Calculated properties

| compound | space group | case | method | result |
|---|---|---|---|---|
| tetragonal Zr2NbCN2 (0 0 1) | I4/mmm | 13.7 Å film | DFT (r2SCAN) | mean distance to the closest neighbouring atom 2.228 Å; separation of the film's two opposite outermost atomic planes 11.55 Å; shortest nearest-neighbor distance 2.143 Å |
| monoclinic Ag2Cu3Al (0 0 1) | P2/m | 13.1 Å film | DFT (r2SCAN) | mean distance to the closest neighbouring atom 2.566 Å; separation of the film's two opposite outermost atomic planes 11.13 Å; shortest nearest-neighbor distance 2.507 Å |
| alpha-ZrI2 | - | two-dimensional crystal, 2 layers | HSE06+D3 | mean distance to the closest neighbouring atom 2.917 Å; thickness between the outermost atoms 12.04 Å; average interlayer spacing 7.667 Å |
| tetragonal HfRhPtIn (1 0 0) | I-4m2 | 4.2 Å film | DFT (r2SCAN) | mean distance to the closest neighbouring atom 2.734 Å; separation of the film's two opposite outermost atomic planes 2.845 Å; shortest nearest-neighbor distance 2.643 Å |
| orthorhombic CaO2 (1 0 0) | Pna21 | 3.5 Å film | hybrid DFT (HSE06) | mean distance to the closest neighbouring atom 1.731 Å; separation of the film's two opposite outermost atomic planes 1.894 Å; shortest nearest-neighbor distance 1.470 Å |
| monoclinic HgSn3SbAs (0 1 0) | P21/m | 4.1 Å film | DFT (r2SCAN) | mean distance to the closest neighbouring atom 2.794 Å; separation of the film's two opposite outermost atomic planes 3.006 Å; shortest nearest-neighbor distance 2.703 Å |
| monoclinic Au6In3Sb2 (0 0 1) | P21/c | 4.9 Å film | DFT-PBEsol | mean distance to the closest neighbouring atom 2.700 Å; separation of the film's two opposite outermost atomic planes 3.552 Å; shortest nearest-neighbor distance 2.631 Å |
| hexagonal MoTe2 | P-6m2 | two-dimensional crystal, 2 layers | r2SCAN+rVV10 | mean distance to the closest neighbouring atom 2.720 Å; thickness between the outermost atoms 10.68 Å; average interlayer spacing 7.096 Å |